DFT results

Compound & Space group & Case & Theory & Remark & Result \\
\hline
PdSeS & P2$_{1}$2$_{1}$2$_{1}$, #19 & (010) surface plane, 5.8-Å-thick slab & GGA-PBEsol & - & electron affinity 4.7 eV \\
fluorite-type LuH$_{2}$ & Fm$\bar{3}$m, #225 & neutral C$_{\mathrm{i}}$ center, 24-atom simulation cell, H-rich chemical potentials & TPSS & doubtful: it includes the strain energy of another functional's geometry & formation energy 1.4 eV \\
Si$_{3}$C$_{2}$Ge & P2$_{1}$, #4 & N$_{\mathrm{C}}$ center (site 1 of 2), substitution level 1/8 & GGA-PBEsol & - & lattice constant a 4.728 Å; lattice constant b 4.728 Å; lattice constant c 7.431 Å; mean distance from the doped site to its 4 nearest neighbours 1.938 Å; change in volume per atom -0.735 % \\
ZrPtS$_{2}$Se$_{2}$ & - & 2D form & DFT-LDA & doubtful & electron affinity 5.2 eV \\
tungsten molybdenum aluminum nitride WMo$_{2}$AlN$_{4}$ & Cm, #8 & (010) surface plane, 6.2-Å-thick slab & GGA-PBE & - & surface energy 1.1 J/m2 \\
Mo$_{4}$Se$_{3}$S$_{5}$ & Cm, #8 & neutral V$_{\mathrm{Mo}}$ center (site 1 of 4), 24-atom simulation cell, with respect to the elemental phases & PET-OMAD-S+D3(BJ) (machine-learned potential) & - & formation energy 5.6 eV \\
Rb$_{2}$SbCl$_{6}$ & Fm$\bar{3}$m, #225 & (111) surface plane, 17.5-Å-thick slab & GGA-PBE & - & work function 5.2 eV \\
YIn3 & - & (111) film, about 10 Å thick, with Tl for the outermost In & GGA-PBE & doubtful & density of states within about 0.2 eV of the Fermi level 0.552 states/eV per atom \\
Al$_{2}$PAs & R3m, #160 & (11$\bar{2}$0) surface plane, 6.0-Å-thick slab & DFT-LDA & doubtful: it includes the strain energy of another functional's geometry & surface energy 1.0 J/m2 \\
CdHgSSe & P3m1, #156 & (11$\bar{2}$0) surface plane, 6.3-Å-thick slab & DFT-LDA & - & surface energy 0.4 J/m2 \\
BaPbTi2O6 & I4mm & - & PET-OMat-S+D3(BJ) (machine-learned potential) & doubtful: the cell and its end members may not have kept one structure & energy of mixing from BaTiO3 and PbTiO3 in the P4mm structure 1.017 meV/atom \\
In$_{3}$PAsSb & Imm2, #44 & (010) surface plane, 8.9-Å-thick slab & r²SCAN & - & electron affinity 4.0 eV \\
Cd$_{6}$SSe$_{5}$ & R3, #146 & Cu$_{\mathrm{Cd}}$ center (site 1 of 4), substitution level 1/12 & GGA-PBEsol & - & substitution energy 1.5 eV \\
Ga5AsSb4 & I-4 & (100) surface, 4.8 Å film & GGA-PBEsol & - & work function 4.3 eV \\
TaNbTc2 & Fm-3m & - & GGA-PBE & - & volume 16 Å³/atom \\
BeGa2Ti3 & P-3m1 & - & MACE-MPA-0 (machine-learned potential) & - & formation energy -0.3 eV/atom \\
SnGeSe$_{2}$ & Pmc2$_{1}$, #26 & 2D form, 1-layer-thick film & rev-vdW-DF2 & - & cleavage energy 0.5 J/m2 \\
NiAs-type CrSb & P6$_{3}$/mmc, #194 & (10$\bar{1}$0) surface plane, 6.8-Å-thick slab & DFT-LDA & doubtful: it includes the strain energy of another functional's geometry & surface energy 1.3 J/m2 \\
mercury phosphide HgP$_{4}$ & P2$_{1}$/c, #14 & (010) surface plane, 7.8-Å-thick slab & PBE0@PBE & - & calculated band gap 1.7 eV \\
chalcopyrite AgGaSe2 & I-42d & (110) surface, 8.4 Å film & r²SCAN & - & electron affinity 4.1 eV \\
lanthanum rhodium germanide LaRhGe$_{3}$ & I4mm, #107 & (100) surface plane, 6.7-Å-thick slab & GGA-PBE & - & work function 3.9 eV \\
fluorite-type AuGa$_{2}$ & - & (111) surface plane, 7.0-Å-thick slab & GGA-PBE & doubtful: it includes the strain energy of another functional's geometry & surface energy 0.7 J/m2 \\
rutile-type ZrO$_{2}$ & P4$_{2}$/mnm, #136 & Hf$_{\mathrm{Zr}}$ center, substitution level 1/8 & r²SCAN & doubtful & substitution energy -0.2 eV \\
LaBiO$_{2}$I$_{2}$ & - & Sn$_{\mathrm{Bi}}$ center in a sheet, substitution level 1/4 & GGA-PBE & - & lattice constant a 4.095 Å; height between the outermost atoms 6.236 Å; mean distance from the doped site to its 4 nearest neighbours 2.290 Å; change in area per atom -0.604 % \\